| Compound | Space group | System | Method | Remark | Result |
|---|---|---|---|---|---|
| tetragonal BaCuSeF | P4/nmm, #129 | F_Se defect | r²SCAN with HSE06 band edges | further charges may be stable | (+1/-1) charge transition level above the VBM 1.08 eV; (+1/-1) charge transition level below the CBM 1.46 eV |
| Ba3Bi2(PO4)4 | C2/c | Ba on Bi's site | r²SCAN with HSE06 band edges | further charges may be stable | (0/-1) charge transition level above the VBM 1.50 eV; (0/-1) charge transition level below the CBM 4.04 eV |
| zinc-blende MgSe | - | O_Se defect | DD-RSH-CAM | - | (+1/0) charge transition level above the VBM 0.42 eV; (+1/0) charge transition level below the CBM 4.20 eV; (0/-1) charge transition level above the VBM 4.59 eV; (0/-1) charge transition level below the CBM 0.03 eV |
| orthorhombic lanthanum tungsten oxide La2WO6 | Pmn2_1, #31 | Cl_O defect, position 2a, x/a = 0, y/b = 0.45, z/c = 0.54 | r²SCAN with HSE06 band edges | further charges may be stable | (+1/0) charge transition level above the VBM 3.29 eV; (+1/0) charge transition level below the CBM 1.05 eV |
| monoclinic BaZn2(AsO4)2 | P2_1/c, #14 | Cr_Zn defect | HSE06 | further charges may be stable | (+2/+1) charge transition level above the VBM 1.57 eV; (+2/+1) charge transition level below the CBM 3.62 eV; (+1/0) charge transition level above the VBM 3.30 eV; (+1/0) charge transition level below the CBM 1.89 eV; (0/-2) charge transition level above the VBM 4.89 eV; (0/-2) charge transition level below the CBM 0.31 eV |
| chalcopyrite CuAlSe2 | I-42d, #122 | Cr_Cu defect | r²SCAN with HSE06 band edges | - | (+1/0) charge transition level above the VBM 0.89 eV; (+1/0) charge transition level below the CBM 1.39 eV |
| olivine-type Mg2SiS4 | Pnma | Mg vacancy, site 4c at 0.23 0.25 0.49 | HSE06 | - | (0/-2) charge transition level above the VBM 1.20 eV; (0/-2) charge transition level below the CBM 2.82 eV |
| high-temperature Y(BH4)3 | - | V_B defect | r²SCAN with HSE06 band edges | - | (+1/0) charge transition level above the VBM 4.77 eV; (+1/0) charge transition level below the CBM 1.12 eV; (0/-1) charge transition level above the VBM 5.02 eV; (0/-1) charge transition level below the CBM 0.88 eV |
| orthorhombic Cs(NH3)NH2 | Pnma, #62 | O_N defect, Wyck. 4c, x/a = 0.49, y/b = 0.25, z/c = 0.74 | DD-RSH-CAM | - | (+1/-1) charge transition level above the VBM 4.79 eV; (+1/-1) charge transition level below the CBM 1.20 eV |
| tetragonal LaYZn2As2O2 | P4mm, #99 | V_La defect | r²SCAN with HSE06 band edges | further charges may be stable | (+1/-3) charge transition level above the VBM 0.19 eV; (+1/-3) charge transition level below the CBM 1.38 eV |
| orthorhombic lanthanum titanium oxide La2TiO5 | Pnma, #62 | V_La defect, Wyck. 4c, x/a = 0.14, y/b = 0.25, z/c = 0.56 | HSE06 | - | (+3/+2) charge transition level above the VBM 0.25 eV; (+3/+2) charge transition level below the CBM 4.88 eV; (0/-1) charge transition level above the VBM 1.38 eV; (0/-1) charge transition level below the CBM 3.74 eV; (-1/-3) charge transition level above the VBM 1.72 eV; (-1/-3) charge transition level below the CBM 3.40 eV |
| high-temperature clinoenstatite (MgSiO3) | C2/c, #15 | Ce_Mg defect, Wyck. 4e, frac. coords [0, 0.74, 0.25] | r²SCAN with HSE06 band edges | further charges may be stable | (+2/+1) charge transition level above the VBM 1.98 eV; (+2/+1) charge transition level below the CBM 4.60 eV; (+1/0) charge transition level above the VBM 6.24 eV; (+1/0) charge transition level below the CBM 0.34 eV |